DFT results

Hf3AlN(001) on a LaYO3(100) substrate was studied in r²SCAN+rVV10, where its d_min (film–substrate) equals 1.97 angstrom and its interface dipole equals 1.80 eV.